Calculated properties

Within r2SCAN+rVV10, C12H9Cl2NO4 in P-1 is found to have a mean net atomic charge of C from Bader analysis of 0.39 e, a mean net atomic charge of H from Bader analysis of 0.21 e, a mean net atomic charge of O from Bader analysis of -1.20 e, a mean net atomic charge of N from Bader analysis of -1.37 e and a mean net atomic charge of Cl from Bader analysis of -0.23 e.